First-principles data

We ran DD-r2SCAN on the V_Si–P_Si center in zinc blende SiGe (chemically ordered alloy, total spin moment of 2 μ_B in the -1 charge state and 1 μ_B in the -2 charge state) (remark: the same atoms are lower as another defect; the spin is unsure; such barriers missed their lab check, and real ones can be far lower) and found that its Marcus barrier for conduction-band electron capture by the -1 charge state is 0.01 eV and its Marcus activation energy for hole capture by the defect in charge state -2 is 0.65 eV.

When Fe on Sn's site in rutile SnO2 in P42/mnm (net spin 3 μB at charge +1 and 4 μB at charge 0) is calculated with HISS (remark: a lower electronic state was found; such barriers missed their lab check, and real ones can be far lower), the Marcus barrier for conduction-band electron capture by the +1 charge state is 1.65 eV, the classical hole capture barrier at charge 0 from the configuration coordinate diagram is 0.00 eV and the Marcus activation energy for hole capture by the defect in charge state 0 is 0.00 eV.

When Sb on Si's site next to Te on Si's site in diamond cubic Si in Fd-3m (net spin 0 μB at charge +3 and 1 μB at charge +2) is calculated with r²SCAN (remark: the pair isn't bound at some charges; one charge would lose its carrier to a band; such barriers missed their lab check, and real ones can be far lower), the Marcus barrier for conduction-band electron capture by the +3 charge state is 1.01 eV and the Marcus activation energy for hole capture by the defect in charge state +2 is 0.19 eV.

We ran r²SCAN on a Cu_i center in sapphire (Al2O3) (spin-polarized, total moment 1 μB at charge state +2 and 0 μB at charge state +1) (remark: such barriers missed their lab check, and real ones can be far lower) and found that its Marcus barrier for conduction-band electron capture by the +2 charge state is 2.49 eV and its Marcus activation energy for hole capture by the defect in charge state +1 is 0.10 eV.

When the H_i–O_C center in 4H-SiC (C k-site, spin moment 1 μB at q = 0, 0 μB at q = -1, not the ground-state structure at q = 0 but a metastable one) is calculated with DD-r2SCAN (remark: one vibration describes it poorly; from an extrapolated curve; such barriers missed their lab check, and real ones can be far lower), the Marcus barrier for conduction-band electron capture by the 0 charge state is 0.18 eV and the Marcus activation energy for hole capture by the defect in charge state -1 is 0.66 eV.

When a W_Hf center in ferroelectric orthorhombic HfO2 (spin-polarized, total moment 0 μB at charge state +2 and 1 μB at charge state +1) is calculated with HISS (remark: such barriers missed their lab check, and real ones can be far lower), the Marcus barrier for conduction-band electron capture by the +2 charge state is 1.54 eV, the classical hole capture barrier at charge +1 from the configuration coordinate diagram is 1.46 eV and the Marcus activation energy for hole capture by the defect in charge state +1 is 1.22 eV.

We ran HISS on F on O's site next to a vacancy of Ga in beta-Ga2O3 in C2/m (on the Ga site with 4 O neighbours at a mean 1.84 Å and the O site with 3 Ga neighbours at a mean 1.91 Å, net spin 3 μB at charge +1 and 2 μB at charge 0, in a metastable form at charge +1) (remark: the carrier changes its orbital on the way; the host also self-traps holes; such barriers missed their lab check, and real ones can be far lower) and found that its Marcus activation energy for hole capture by the defect in charge state 0 is 0.03 eV.

When the F_i–N_O center in quartz (SiO2) in P3_221 (spin-polarized, total moment 1 μB at charge state -1 and 0 μB at charge state -2) is calculated with HSE (remark: it has rearranged away from the named sites; the pair isn't bound at some charges; other motions may carry the capture; one vibration describes it poorly; such barriers missed their lab check, and real ones can be far lower), the Marcus activation energy for hole capture by the defect in charge state -2 is 0.93 eV.